An O atom (neighbours Ga at 1.84 Å (which has 4 O), Ga at 1.91 Å (4 O), Ga at 1.96 Å (4 O)) in amorphous InGaZnO4 (cooled at 270 K/ps) (defect-free, quenched sample 3, 1 eV broadening, energy scale calibrated to ZnO's measured peak) was studied in LAK with a full core hole on r²SCAN geometries (remark: not checked against measurements; a learned potential made the glass), where its peak cross-section of the O K-edge absorption (1st of 2 peaks) equals 1.31 Mb and its peak cross-section of the O K-edge absorption (2nd of 2 peaks) equals 0.65 Mb.